Computed values

optB88-vdW predicts that tetragonal Li₆S₂Se [I4/mmm, tetragonal] has a volume of 16.7 Å³/atom.
optB88-vdW predicts that trigonal IrNiCu [P3m1, trigonal] has an E_form of 0.07 eV/atom.